First-principles data

1. rhombohedral LaSc3O6 (R3): DFT (PBE) (remark: without LO-TO splitting) highest phonon wavenumber at q = 0 (without LO–TO splitting) 633 cm^-1